{"compound": "calcium aluminum antimonide (Ca3Al2Sb4)", "space_group": "Pnnm", "system": "temperature: 900, bands: hse06, carriers: holes, doping: 19", "method": "strained cells' levels (r²SCAN, without spin-orbit coupling)", "holes' deformation potential [eV]": 1.9}
{"compound": "gold tantalum telluride (Au3TaTe4)", "space_group": "P-43m", "system": "temperature: 600, bands: hse06, carriers: holes, doping: 19", "method": "strained cells' levels (r²SCAN, without spin-orbit coupling)", "holes' deformation potential [eV]": 1.5}